{"formula": "H in the Σ5 (001) twist grain boundary of FCC Cu", "case": "Γ = 1/0.64 atoms/nm²", "xc": "DFT-r2SCAN", "remark": "not checked against measurements", "E_seg^FS of an interstitial solute from bulk Cu, solute kept at its as-cleaved position (negative = bound) [eV]": -0.56}